Calculated properties

Formula, Symmetry, System, Functional, Remark, Result
corundum (alumina), -, "Cl(O)-Ca(Al) pair, charge +2, spin 1, about C1 symmetry, nucleus: Ca with 7 O at 2.09 to 2.84 Å and 1 Cl at 2.50 Å, part of the defect, 4.04 Å from the atom with the most spin", HSE, -, ⁴³Ca quadrupolar coupling constant CQ -3.87 MHz; asymmetry of the EFG tensor 0.87; Voronoi spin population of the atom 0.030 electrons; s-orbital spin population in the atom's PAW sphere 0.007 electrons; spin-up minus spin-down p occupation in the atom's PAW sphere 0.010 electrons; d-orbital spin population in the atom's PAW sphere 0.020 electrons
monoclinic gallium oxide, -, "Re(Ga) center, charge +3, spin 1/2, on the Ga site with 6 O at a mean 2.00 Å, about Cs symmetry, nucleus: Ga with 6 O at 1.89 to 2.16 Å, 3.17 Å from the atom with the most spin, mean of 2 alike", HSE, -, e²qQ/h for ⁶⁹Ga 18.5 MHz; asymmetry of the EFG tensor 0.78; Voronoi spin population of the atom 0.012 electrons; s-orbital spin population in the atom's PAW sphere 0.006 electrons; spin-up minus spin-down p occupation in the atom's PAW sphere 0.006 electrons; d-orbital spin population in the atom's PAW sphere 0.002 electrons
zincblende indium phosphide, No. 216, "migration of the S(P)–V(P) pair, path: the lowest for long-range travel, charge +2", HSE, the pair may not be bound; the same calculation in r2SCAN missed its lab check, "minimum eigenvalue of ΔPij = Pij(saddle) − ⟨Pij(ground state)⟩, averaged over orientations, P being the elastic dipole tensor (positive for expansion) -2.4 eV; intermediate principal value of the saddle-point elastic dipole tensor relative to the orientation-averaged ground state (positive = expansive) -1.0 eV; largest principal value of the saddle-point elastic dipole tensor relative to the orientationally averaged ground-state dipole tensor (positive for lattice expansion) 12.9 eV"
an extra In atom in amorphous LaAlO3, -, "charge 0, mean over cells' lowest sites", HSE06 on r2SCAN geometries, not checked against measurements; a learned potential made the glass; charge or spin leaves the guest in some cells, dissolution energy with respect to a free In atom 0.49 eV
wurtzite aluminum nitride, -, "Si(Al)-O(N) pair, charge 0, Cs symmetry, local vibrational mode: the 2nd highest of 2, mostly of atoms other than the defect's O and Si, in a phonon gap", r²SCAN, "its lab check passed, but had no case like this", harmonic frequency ω 593 cm^-1
initially adsorbate-free Al(111) slab with F added at an areal density of 7.3 nm⁻², -, "recoil ejection of AlF from the surface, kick along the outward normal to the group AlF as a whole, which has 3 Al-F bonds to the surface and whose Al lies 1.58 Å below the highest atom, 0.83 nm² cell at 0 K", r2SCAN+rVV10 on r2SCAN geometries, the same calculation in r2SCAN missed its lab check on differences between elements' cohesive energies, frozen-geometry removal energy E_rem of neutral AlF 6.99 eV
clean Rh(111) surface, -, "Cl atom (bonded to 3 Rh of the surface; one of 2 alike) of the adsorbed product of the step SiH2Cl* → SiH2* + Cl* (earlier: SiH2Cl2 dissociates at its bond to Cl), coverage 1.01 per nm²", r2SCAN+rVV10, the product may have lower forms, min. Cl-Rh bond length (to surface) 2.39 Å; largest Cl(adsorbate)–Rh(surface) bond distance 2.49 Å; vertical offset Δz from the highest non-H atom of the pre-adsorption surface 1.9 Å
"acidic Mo–O hydrolysis (cluster: MoO2(OH)-OMoO2OH, model for: MoO3, etchant: aq. H3O⁺)", -, "3 further explicit waters, etchant at 1 mol/L, hydrolysis", ωB97M-V/C-PCM//B3LYP-D4, "this method missed its lab check; the change with temperature is unreliable; the metal has fewer neighbors than in many solids, so may react far more easily than its film; the metal may hold too few waters; ωB97M-V's barriers on metals are below measured ones; forms with a further bridge, which can be much lower, were left out", "log10 k (Eyring, per bond, k in s⁻¹, 80 °C, 1 M etchant) 5.9; log10 k (Eyring, per bond, k in s⁻¹, 160 °C, 1 M etchant) 5.3"
clean Ti(0001) surface, -, "surface Ti atom (bonded to H and 9 Ti, and to O of the adsorbate; 0.2 Å above the adsorbate-free surface's top heavy atom) beside reacted HCOOH (split into CHO2 (on Ti) and H (on Ti)), coverage 0.84 per nm²", r2SCAN on r2SCAN+rVV10 geometries, other products may be lower, "ground-state partial charge on Ti from Bader analysis 0.52 e; final-state Bader charge of Ti, including the core-hole charge -0.07 e"
"H/Si(100)-(2×1) (two H per dimer, one on each atom)", -, "recoil ejection of SiH from the surface, kick 50° from the outward normal at a random open azimuth to the group SiH as a whole, which has 3 Si-Si bonds to the surface and whose Si lies 1.39 Å below the highest atom, 1.18 nm² cell at 0 K, one trajectory after a recoil of 10.14 eV, the departing fragment being the kicked atoms with any ligands that hung on them, less any that have broken away", r2SCAN molecular dynamics, -, inward force on the departing fragment at 10.08 fs 1.85 eV/Å; inward force on the departing fragment at 21.02 fs 2.76 eV/Å; inward force on the departing fragment at 36.19 fs 1.92 eV/Å; inward force on the departing fragment at 56.91 fs 0.34 eV/Å; inward force on the departing fragment at 80.11 fs 0.62 eV/Å; inward force on the departing fragment at 105.1 fs 0.89 eV/Å
"HfS2:Nb (space group P-3m1) with Nb substituting 2.08% of Hf, [Nb_Hf] = 3.1×10²⁰ cm⁻³", -, "bulk layered crystal, periodic array of neutral dopants, at the undoped r2SCAN+rVV10 lattice, site symmetry 2/m", r2SCAN+rVV10, "not checked against measurements; another form is close in energy, and other methods may prefer it", mean lattice strain Δa/a on cell relaxation -0.060 %; relative change in lattice parameter c on relaxing the cell -0.006 %; eigenstrain perpendicular to the c axis -0.087 %; fractional lattice constant change divided by dopant number density -1.94 Å3; calculated change in Eg due only to the lattice strain from the dopants -0.006 eV
clean Co(0001) surface, -, "N atom (bonded to 2 H and C, and to Co of the surface) of intact adsorbed BuNH2, coverage 1.19 per nm²", PBEsol ΔSCF on r2SCAN+rVV10 geometries, "its lab check passed, but had no case like this", "N 1s binding energy (referenced to the Fermi level, calibrated to one measured line) 399.67 eV"
reaction (CH3)2NNH2* → CH3N(CH2)NH2* + H* on Mo(110) with 1.1 toluene per nm² preadsorbed, -, 1.75 nm² cell, optB88-vdW//rev-vdW-DF2, the same calculation in rev-vdW-DF2 missed its lab check on clean surfaces' barriers; any barrier to entering the layer is left out, "Ea,app (from the gas-phase reactant) -1.05 eV"
"uncovered (100) face of Si0.5Ge0.5, reconstructed into asymmetric dimers with primitive (2×2) periodicity", -, "Cl atom (in Cl3Ti; bonded to Ti, and to Si of the surface; one of 2 alike) of reacted TiCl4 (split into Cl3Ti (on Ge and Si) and Cl (on Si)), coverage 0.82 per nm²", r2SCAN ΔSCF on r2SCAN+rVV10 geometries, "its lab check passed, but had no case like this; one random arrangement of the alloy; other products may be lower", "Cl 2p3/2 core ionization energy (relative to the vacuum level of the surface with no adsorbate, calibrated using one experimental peak) 204.60 eV"
S out-diffusion at the Al/Rh-terminated RhAl(110) surface, -, "1.3 S atoms/nm², from its most stable site 2.15 to 4.3 Å deep to that on the surface", RPBE on rescaled rev-vdW-DF2 geometries, "not checked against measurements; metastable, as a structure with a displaced host atom lies lower; the saddle leads to a state with a displaced host atom", "Ea (overall, without ZPE) 0.12 eV"
a bilayer of MoSiGeN4 (N-Si-N-Mo-N-Ge-N from the bottom) on WSi2N4 in AbBcBbA BcCaCcB stacking, -, "sites lettered from the bottom, anions in capitals, strained to a common lattice", LDA, not checked against measurements, interlayer separation measured between the facing planes of atoms 2.991 Å; electrostatic potential offset between vacuum plateaus (top minus bottom) -410.5 mV; interlayer shear phonon frequency with the layers treated as rigid 15.2 cm^-1; interlayer breathing frequency ωLB in the rigid-layer model 24.7 cm^-1